DFT results

## cotunnite-type CaF2
LDA results
remark: doubtful: it includes the strain energy of another functional's geometry
formation energy: -4.21 eV atom⁻¹
measured: CaF2 (Fm-3m): formation enthalpy -1220 kJ/mol (298 K)